Computed values

rev-vdW-DF2 gives SiBrI3 adsorbed on the Si-terminated Mo5Si3(110) surface a shortest bond from adsorbate Si to surface Si of 2.59 Å, a nearest-neighbour I_ads–Mo_surf distance of 2.81 Å, an adsorbate Br–Si bond length of 2.31 Å and a maximum Si–I bond distance in the adsorbate of 2.80 Å.

rev-vdW-DF2 predicts that SiH3* on Ni/Si-terminated NiSi(111) bearing 1.9 pre-adsorbed 1-dimethylamino-2-propoxide (dmap) ligands per nm² (1.54 nm² cell, dmap: 1-dimethylamino-2-propoxide) (remark: the layer has a lower arrangement that the search missed) has a shortest bond from adsorbate Si to surface Si of 2.35 Å and an adsorbate Si–H bond length of 1.50 Å.